Simulation summary

ωB97X-D3(BJ) gives gaseous Cu(NH3)⁺ (singlet, cation of: amminecopper) a Hirshfeld charge on Cu of 0.68 e and a partial charge carried by the NH₃ ligand in the Hirshfeld scheme of 0.32 e.
ωB97X-D3(BJ) predicts that gaseous CuCp(OH) (name: (cyclopentadienyl)(hydroxo)copper) has a Hirshfeld charge on Cu of 0.53 e, a Cp ligand charge (Hirshfeld) of -0.17 e, a Hirshfeld (stockholder) charge of coordinated OH of -0.36 e, a Hirshfeld spin density on Cu of 0.49, a Hirshfeld ρ_spin(Cp) of 0.33 and an OH ligand Hirshfeld spin population of 0.18.
ωB97X-D3(BJ) gives gaseous Cu(OtBu)⁻ (doublet, anion of: (tert-butoxo)copper) a Hirshfeld charge on Cu of -0.34 e, a t-butoxide ligand charge (Hirshfeld) of -0.67 e, a Hirshfeld spin density on Cu of 0.91 and a Hirshfeld spin on the OC(CH3)3 fragment of 0.09.
ωB97X-D3(BJ) predicts that gaseous CuH (name: copper monohydride) has a Hirshfeld charge on Cu of 0.20 e and a Hirshfeld charge on H of -0.20 e.
ωB97X-D3(BJ) gives gaseous CuCl(thf)⁻ (doublet, in loosely held pieces, anion of: chloro(tetrahydrofuran)copper) a Hirshfeld charge on Cu of -0.33 e, a Hirshfeld charge on Cl of -0.51 e, a Hirshfeld spin density on Cu of 0.90 and a Hirshfeld spin density on Cl of 0.06.
ωB97X-D3(BJ) predicts that gaseous Cu(hfac) (name: (hexafluoroacetylacetonato)copper) has a Hirshfeld charge on Cu of 0.47 e and a Hirshfeld charge on the hexafluoroacetylacetonato ligand of -0.47 e.
ωB97X-D3(BJ) predicts that gaseous CuCp(OH2)⁺ (doublet, rearranged, cation of: aqua(cyclopentadienyl)copper) has a Hirshfeld charge on Cu of 0.50 e and a Hirshfeld spin density on Cu of 0.14.